r2SCAN+rVV10 predicts that a film of Ta4AlC3(0001) [P63/mmc] on Sb2Te(0001) [P-3m1] has a work of separation of 1.82 J/m², a shortest interfacial contact distance of 2.73 Å and a contact potential difference Φ(Ta4AlC3) − Φ(Sb2Te) of 0.585 eV.
r2SCAN+rVV10 gives a Rh(111) coating on LaScO3(100) (remark: this method failed a lab check: a work of adhesion's change between two substrates) a work of separation of 1.61 J/m², a work of adhesion (limited to the metal's work of cohesion) of 1.61 J/m² and a contact angle θ of 113 degrees.
r2SCAN+rVV10 predicts that P63/mmc LiO(0001) on P63/mmc WS2(0001) has a work of separation of 0.395 J/m², a shortest interfacial contact distance of 2.81 Å and an interface dipole Δ of -0.861 eV.
r2SCAN+rVV10 predicts that a film of TmNiSb(110) [F-43m] on Si(110) [Fd-3m] has a work of separation of 2.23 J/m², a shortest interfacial contact distance of 2.28 Å and an interface dipole Δ of -1.28 eV.